First-principles data

r²SCAN gives LiPbF3 (R3c) a depth of the self-trapped hole's level of 3.05 eV, a hole self-trapping energy of 1.27 eV and a hole hopping barrier of 0.504 eV.

r2SCAN+rVV10 predicts that AgAlSiTe4 (I-4) has a bulk modulus of 35 GPa.

r2SCAN+rVV10 gives zinc-blende cadmium sulfide(110) (F-43m) an ionization potential of 6.27 eV. Experiment gives CdS (phase not stated) an ionisation energy of 6.7 eV (single crystal, (110) face, 1x1 surface).

the study of adsorption in HSE06+D4 (starting from r2SCAN's structures) gives the (001) surface of Cs5GeAs3 (Pnma) an adsorption energy of S by HSE06+D4 of -1.53 eV.